Calculated properties

Compound; Space group; Case; Method; Remark; Result
Ca3ZnO4; Pmn2_1; -; r2SCAN meta-GGA; -; "lattice parameter a 7.629 Å; b-axis length 6.614 Å; lattice constant c 4.788 Å"
Ti4Nb4Mo4Co3Cu; P-43m; -; optB88-vdW; -; average DOS within approximately ±0.4 eV of the Fermi level 0.818 states/eV per atom
Heusler TiCu2In; -; neutral In vacancy, 32-atom cell; r2SCAN meta-GGA; -; "avg. 1NN radial relaxation around the defect (+ outward, − inward) -0.362 Å; maximum displacement of a host atom from its unrelaxed position 0.362 Å"
Sc2PtPd; P4/mmm; -; r2SCAN+rVV10; -; average DOS within approximately ±0.4 eV of the Fermi level 0.597 states/eV per atom
FeCo2PtNi4; P4mm; neutral Fe-on-Co antisite defect, 32-atom cell; DFT (PBEsol); -; "avg. 1NN radial relaxation around the defect (+ outward, − inward) 0.010 Å; maximum displacement of a host atom from its unrelaxed position 0.027 Å"
Ga6AlAs7; R3; neutral Ga vacancy (site 2 of 2), 42-atom cell; HSE06 hybrid DFT; doubtful; "calculated largest gap near E_F 1.276 eV; total spin magnetic moment of the cell 0.248 Bohr magnetons; highest spin moment of any atom 0.032 Bohr magnetons"
Al5Ge; Cmmm; neutral Ge-on-Al antisite (site 3 of 3), 36-atom cell; r2SCAN meta-GGA; -; average DOS within approximately ±0.4 eV of the Fermi level 0.378 states/eV per atom
Sc2SbTe; R3m; -; HSE06 hybrid DFT; -; average DOS within approximately ±0.4 eV of the Fermi level 0.463 states/eV per atom